Calculations on thermal ALD of Rh on Rh(111) from Rh(EtCp)(cod), then N2H4 (doses: 10 Pa for 2 s then 100 Pa for 10 s, with 5 s purges, cod: 1,5-cyclooctadiene) with a mean-field microkinetic model on r2SCAN+rVV10//rev-vdW-DF2 (worse than guessing on published processes) (remark: this model missed its lab check; the model has no sink for the precursor's carbon, so any that stays limits growth; the slab's lower magnetic state isn't used; no growth of Rh, with solid C favoured; that may be false, as this functional puts deposition too far uphill) yield a net Rh gain per ALD cycle at a substrate temperature of 100 °C of 0.00 atoms/nm², a net Rh gain per ALD cycle at a substrate temperature of 200 °C of 0.00 atoms/nm² and a net Rh gain per ALD cycle at a substrate temperature of 300 °C of 0.00 atoms/nm².